| crystal | space group | functional | bulk elastic modulus [GPa] |
|---|---|---|---|
| In3AsSe3 | Cm, #8 | r2SCAN+rVV10 | 33 |
| CrMn2SbN | P4/mmm, #123 | DFT (r2SCAN) | 92 |
| Zr3Co2Au | P4/mmm, #123 | DFT (r2SCAN) | 136 |
| LaNiAgSi2 | P4/nmm, #129 | DFT (r2SCAN) | 115 |
| Fe7B3 | P63mc | DFT (r2SCAN) | 214 |
| NiCo(TeO3)2 | C2, #5 | r2SCAN+U | 49 |
| CaNi2Al | P6_3/mmc, #194 | DFT (r2SCAN) | 69 |
| Ba2Fe2P2N | C2/m, #12 | DFT (r2SCAN) | 59 |
| V6CrSi | Pm-3, #200 | DFT (r2SCAN) | 186 |
| NiRu2Ga3 | P4/mmm, #123 | DFT (r2SCAN) | 206 |
| CuPd2Te4 | C2/m, #12 | DFT (r2SCAN) | 71 |
| quaternary Heusler MnFeCoSi | - | DFT (r2SCAN) | 238 |
| La4Se3S | Pm-3m, #221 | r2SCAN+rVV10 | 78 |
| SrMn4O8 | C2/m, #12 | r2SCAN+U | 83 |
| LaIr2Ge | I4_1/amd, #141 | DFT (r2SCAN) | 159 |
| V8Ga2Al | C2/m | DFT (r2SCAN) | 144 |
| MgSn2F6 | P21/c | DFT (r2SCAN) | 10 |
| Ba2Ca2Bi2Se | I4/mmm, #139 | r2SCAN+rVV10 | 34 |
| Pt3AuSb8 | R-3, #148 | DFT (r2SCAN) | 106 |
| HfTi5 | P-62m, #189 | DFT (r2SCAN) | 115 |
| La2As4O9 | P-1, #2 | DFT (r2SCAN) | 31 |
| CsLaTe4 | P4/nbm, #125 | r2SCAN+rVV10 | 28 |
| C4H6S4 | P2_1/c, #14 | r2SCAN+rVV10 | 13 |
| Sr3Pt | P6322 | DFT (r2SCAN) | 21 |